DFT results

compound; symmetry; case; method; remark; result
ordered MgS0.25Se0.25Te0.5; Amm2; -; r2SCAN50; -; calculated minimum direct energy gap 4.965 eV
Mn-Fe-Ru compound MnFe2Ru; I4/mmm; -; MACE-MPA-0 (machine-learned potential); -; compression modulus 146 GPa
SrAgSb; P63mc; on the lattice of CaAgSb; PBEsol+D3(BJ); -; calculated energy band gap 0.00 eV
Ba-Cd-In compound BaCdIn3; I-4m2; -; DFT (LDA); -; N(E) within ~0.2 eV of E_F 0.350 states/eV per atom
W2Ag2CuAl3; P4mm; -; DFT-HSE06; -; calculated energy band gap 0.00 eV
cadmium tin selenide Cd5Sn3Se8; R-3m; -; DFT-PBEsol; -; compression modulus 65 GPa
HgCu2SiSeS2Te; Cm; -1.5% [100] uniaxial strain; SevenNet-l3i5 (machine-learned potential); without LO-TO splitting; highest phonon wavenumber at q = 0 (without LO–TO splitting) 447 1/cm
VZn3; P63/mmc; -; PBEsol+DMFT; -; "largest persistent d-electron local moment in the paramagnet 2.049 μ_B; largest instantaneous d-shell magnetic moment 2.807 μ_B"
Ni4TeS3; Pm; +1.5% uniaxial strain along [100]; DFT (LDA); -; N(E) within ~0.2 eV of E_F 0.733 states/eV per atom
indium aluminum sulfide InAlS3; R3m; -; rev-vdW-DF2; -; "stiffness matrix element C33 44.82 GPa; stiffness matrix element C44 11.98 GPa; ν_VRH 0.279"
mercury zinc telluride Hg5Zn2Te7; I-4m2; -; Stillinger-Weber (force field); -; "polycrystalline shear modulus in the Voigt-Reuss-Hill approximation 15.62 GPa; Young's modulus (Voigt–Reuss–Hill average) 42.01 GPa; stiffness matrix element C11 71.05 GPa; stiffness matrix element C12 29.53 GPa; stiffness matrix element C13 36.26 GPa; stiffness matrix element C33 60.45 GPa"
rubidium lithium zinc sulfide RbLiZnS2; C2/c; (100) biaxial strain, ε = +3%; HISS; -; calculated energy band gap 4.07 eV
Cu2In2S3Te; C2; -; mTASK; -; calculated minimum direct energy gap 0.879 eV
vanadium niobium germanide VNbGe4; C2/m; -; DFT-PBEsol; -; heat of formation -0.29 eV atom⁻¹
calcium silver germanide CaAg3Ge; P4mm; -; DFT-r2SCAN; -; "N(E) within ~0.2 eV of E_F 0.457 states/eV per atom; intraband plasma frequency ω_p (isotropic average) 5.060 eV; unscreened plasma energy in the basal plane 5.009 eV; bare c-axis plasma frequency ω_p,c 5.159 eV; ⟨ρλ⟩ (orientational average) 14.46 10⁻¹⁶ Ω m²; resistivity–mean free path product in the basal plane 14.66 10⁻¹⁶ Ω m²"
InB3SbAs3; Pm; -; MACE-MPA-0 (machine-learned potential); -; elastic Debye temperature θ_D 300.7 K